First-principles data

* Hf$_2$Ta$_2$C$_3$(11$\bar{2}$0) surface (space group #160), film 6.4 angstroms in thickness: HSE (remark: doubtful: it includes the strain energy of another functional's geometry) surface energy 3.37 J/m²